Simulation summary

Within HSE06-D3(BJ)//r²SCAN+rVV10, the etch step (*O)2TiF2 + H2O(g) → (*O)TiF2(OH) + *OH (H2O breaking the Ti-O back bond; once the site has reacted with 1 HF; Ti in place of the reacting Si atom; the site also has a dative bond to *OH) on α-cristobalite SiO2(101) with 4.9 single silanols per nm² (1.63 nm² cell) (remark: r2SCAN+rVV10 missed its lab check on barriers) is found to have a barrier height ΔE‡ above the adsorbed pre-reaction complex of 0.93 eV, a transition-state energy relative to the separated reactants of 0.32 eV and a back-reaction barrier of 0.22 eV.

Within rev-vdW-DF2//r²SCAN+rVV10, the reaction Si-H* + Hf(NEtMe)4 → Si-Hf(NEtMe)3* + HNEtMe (ligand exchange on a hydrogen-ended surface) on H-terminated Si(111) with one H per top-layer Si atom (1.15 nm² cell) (remark: not checked against measurements; crowded by its periodic images) is found to have a ΔE‡ (from the adsorbed state) of 0.65 eV, a transition-state energy relative to the separated reactants of -0.07 eV and an activation energy of the reverse reaction starting from the adsorbed products of 0.18 eV.